Computed values

* clean α-Al2O3(0001), surface Al atom (bonded to 3 O, and to Cl of the adsorbate; 0.7 Å above the adsorbate-free surface's top heavy atom) beside intact adsorbed MoOCl4, adsorbed at a surface density of 0.73 × 10¹⁴ per cm²: r²SCAN+rVV10 (remark: partly dissociated, with a bond stretched by over 18%; a bond of the surface opens) shortest Al–O bond length 1.70 Å, maximum Al–O bond length 1.90 Å, surface–adsorbate Al–Cl bond length 2.19 Å